DFT-HSE06 predicts that calcite-type FeBO3 in R-3c, no. 167 has a calculated VBM–CBM gap of 3.67 eV.

rev-vdW-DF2 predicts that YbB6 in Pm-3m, no. 221 has a longitudinal sound speed of 6.83 km/s, a transverse speed of sound of 3.78 km/s and a Debye temperature T_D of 529 K. Measurements on it find a Debye temperature of 265 K.

vdW-DF3-opt2 predicts that C14 ScFe2 has a unit-cell edge length a of 4.847 angstrom and a lattice parameter c of 7.961 angstrom. Experiment gives ScFe2 (P63/mmc) a = 4.953, c = 8.093 Å (C14 MgZn2 type, polycrystal, X-ray diffraction).

DFT-HSE06 predicts that Th3P4-type Nd3Te4 (on the r2SCAN+rVV10 structure) (remark: 4f levels left out) has a calculated VBM–CBM gap of 0.00 eV.

BLYP gives ilmenite NaBiO3 a calculated VBM–CBM gap of 0.94 eV. Experiment gives it a band gap of 2.62 eV.

BLYP gives K2ZnSn2Se6 in P4/ncc, no. 130 (remark: it relaxed far from the starting structure) a formation energy per atom of -0.75 eV/atom.

r2SCAN+D4 predicts that alpha-CuInSe2 has a unit-cell edge length a of 5.779 angstrom and a lattice parameter c of 11.632 angstrom. As measured, it has a = 5.782, c = 11.564 Å (chalcopyrite).

DFT-r2SCAN predicts that Ca4GdO(BO3)3 in Cm has a magnetic moment per atom of 0.39 μ_B/atom.